{"compound": "SrPbZr3O8", "space_group": "Cm", "method": "MACE-MPA-0 (machine-learned potential)", "formation energy per atom [eV/atom]": -3.1}
{"compound": "La2Cu7AgSi4", "space_group": "Cm", "method": "PET-OMAD-S (machine-learned potential)", "formation energy per atom [eV/atom]": -0.4}
{"compound": "PtSSe", "space_group": "Pm", "system": "2D sheet, number of layers: 1", "method": "PET-OMat-S (machine-learned potential)", "remark": "doubtful: it includes the strain energy of another functional's geometry", "formation energy per atom [eV/atom]": -0.4}
{"compound": "BiSb3S8", "space_group": "Cm", "method": "r²SCAN+D3(BJ)", "formation energy per atom [eV/atom]": -0.3}
{"compound": "LaZnAs2", "space_group": "P4/nmm", "method": "rev-vdW-DF2", "remark": "doubtful: it includes the strain energy of another functional's geometry", "formation energy per atom [eV/atom]": -0.8}
{"compound": "Ca2LaCu", "space_group": "P4mm", "method": "DFT-PBEsol", "formation energy per atom [eV/atom]": 0.0}
{"compound": "BaSrTl4S4", "space_group": "P2/m", "method": "r²SCAN+rVV10", "formation energy per atom [eV/atom]": -1.3}
{"compound": "Ga2GeO5", "space_group": "C2/c", "method": "DFT-PBEsol", "formation energy per atom [eV/atom]": -1.8}
{"compound": "Mg3Pd5AuZn3", "space_group": "Imm2", "method": "DFT-HSE06", "formation energy per atom [eV/atom]": -0.7}
{"compound": "FrKCl2", "space_group": "R-3m", "method": "PET-MAD-S 1.6+D3(BJ) (machine-learned potential)", "formation energy per atom [eV/atom]": -2.2}
{"compound": "In2Al5GaTe3SeS4", "space_group": "Cm", "method": "rVV10", "formation energy per atom [eV/atom]": -0.6}
{"compound": "Pt2SeS3", "space_group": "P-3m1", "method": "SCAN+rVV10", "formation energy per atom [eV/atom]": -0.6}